Simulation summary

## Ta₃Fe (space group P4/mmm)
PET-OMat-S (machine-learned potential) results
lowest optical phonon frequency at Γ (imaginary shown as negative): 97.94 1/cm

## Sr₃AsBr₃ (space group Pm3̄m)
HISS results
electron effective mass m*: 0.40 m_e

## Si₃Ge₂Sn (space group I4̄m2), -1.2% uniaxial strain along [001]
GGA-PBEsol results
strain energy Es: 0.968 meV atom⁻¹
uniaxial stress σ (positive in tension): -1.064 GPa

## NaKAuP (space group Ama2)
r2SCAN+D3(BJ) results
remark: doubtful: it includes the strain energy of another functional's geometry
ΔHf: -0.5 eV/atom

## K₄Ga₃BC₄ (space group Imm2)
SevenNet-l3i5 (machine-learned potential) results
remark: doubtful: it relaxed to a cell whose proportions differ from the given one's by over 8%
frequency of the highest optical mode at Γ in the computed cell: 1003 1/cm
formation energy referenced to the P63/mmc phases of KBC and KGaC: 89.64 meV atom⁻¹

## SrCaSn2TeS3 (space group Pm)
r²SCAN results
remark: doubtful
static relative permittivity: 23

## CaMgAgAuZn (space group C2221)
r²SCAN results
volume: 21 A^3/atom

## ordered Mg₀.₅Cd₀.₅S (space group Pm)
GGA-PBEsol results
volume: 25 A^3/atom